bare (110) face of RuAl, C atom (bonded to O and Cr, and to 2 Ru and Al of the surface; one of 4 alike) of intact adsorbed Cr(CO)6, at a coverage of 1.00/nm²
functional: r2SCAN ΔSCF on r2SCAN+rVV10 geometries
remark: its lab check passed, but had no case like this; at best metastable, as a reacted form is lower
C 1s core-electron binding energy (CEBE) from E_F on a scale anchored to one measured line: 285.24 eV

unpassivated silicon (100) in the p(2×2) tilted-dimer structure, C atom (bonded to H, 2 C and Pt) of intact adsorbed Pt(MeCp)Me3, at a coverage of 0.85/nm²
functional: PBEsol ΔSCF on r2SCAN+rVV10 geometries
remark: not checked against measurements; partly dissociated, with a bond stretched by over 18%; at best metastable, as a reacted form is lower; less sure, as electrons probably drifted into a level that the hole pulls down
core-level C 1s binding-energy shift (relative to C bonded to H, 2 C and Pt in gaseous Pt(MeCp)Me3, 1.41, 1.43 and 2.33 Å from its heavy neighbours): -0.89 eV

N4Si3 (P6_3/m), β-Si3N4 structure, (0001)[-12-10] shear, other stress components relaxed
functional: GGA-PBEsol
true (Cauchy) shear stress when sheared by 21%: 19.0 GPa
true (Cauchy) shear stress when sheared by 24.5%: 22.1 GPa
true (Cauchy) shear stress when sheared by 26.2%: 23.5 GPa
true (Cauchy) shear stress when sheared by 26.7%: 23.7 GPa

electron-induced cleavage of a free SnF(NH2) molecule into neutral SnF, the NH2⁺ fragment ion and 2 outgoing electrons
functional: r2SCAN-D4//ωB97X-D3(BJ)
remark: not checked against measurements
thermochemical threshold E_th(0 K): 14.32 eV